diamond cubic Si (Fd-3m), (311) surface, 9.8 Å film, hydrogen-capped by HSE => calculated Eg 1.9 eV; vs observed: bulk Si (Fd-3m): band gap 1.1 eV (bulk)
Mg2ZnCd3Se4Te2 (Cm) by HSE06@PBE => calculated Eg 1.6 eV
Ca₆AgGa₅ (010) surface (Cmmm), t_film = 15.3 Å by HSEsol => calculated Eg 0.0 eV
Ni₆Ge₂Si (10-10) surface (P-62m), t_film = 11.1 Å by HSE12s => calculated Eg 0.0 eV
MgNbPt₂ (P4/mmm) by HSE => calculated Eg 0.0 eV
KO (potassium peroxide) (Cmce), (110) facet, t_film = 4.8 Å by HISS => calculated Eg 3.0 eV
VGe₂ (vanadium digermanide) (I4/mmm), (100) facet, t_film = 8.1 Å by WC => calculated Eg 0.0 eV
Au₂InSn, (11-20) film, around 8 Å in thickness, indices relative to the ordered structure's axes, outermost In exchanged for Ag by HSE => calculated Eg 0.0 eV
ZrGe (zirconium monogermanide) (Pnma), (110) facet, t_film = 3.4 Å by HISS+SOC => calculated Eg 0.0 eV; vs observed: bulk ZrGe (Pnma): band gap 0 eV (metallic, no gap)
VMnGa (I4mm) by HSE => calculated Eg 0.0 eV
YSc₂Te₄ (C2/m) by r2SCAN+SOC => calculated Eg 0.0 eV
PdPb4 (Ccce) by LAK => calculated Eg 0.0 eV